Hf2Mg2C (R-3m); DFT (LDA); volume 19 Å³/atom